DFT results

* non-crystalline SiO2 with 4.1 surface OH groups per square nanometer, reaction O-[C5H13O2Si]* + HfI4 → O-HfI3* + [C5H13O2Si]I at a full inhibitor layer of trimethoxy(propyl)silane (bound by Si(nPr)(OMe)3 + H* → SiC5H13O2* + CH4O; 2.8 per nm²), less one molecule per cell,, supercell area of 1.45 nm²: r2SCAN+rVV10 (remark: one patch of a glass that a learned potential made; the slab has a lower form) Bader atomic charge of the O atom taking part in the reaction, at the transition state -1.62 e, Bader atomic charge of the Si atom taking part in the reaction, at the transition state 2.92 e, Bader atomic charge of the Hf atom taking part in the reaction, at the transition state 2.28 e, Bader atomic charge of the I atom taking part in the reaction, at the transition state -0.57 e